Calculated properties

* ordered W₀.₂₅Mo₀.₇₅S₁.₅Te₀.₅ in P3m1, trigonal: HSE06 computed energy gap 0.78 eV